Calculated properties

* Sn2Ti5Cu7Na14O28 (P-1, triclinic): derived from displacements and Berry phases for the dielectric response (r²SCAN+U) frequency of the softest polar mode 124 1/cm
* PdGe2O6 (Pnnm, orthorhombic): DFT-HSE06 ΔEf -1.19 eV atom⁻¹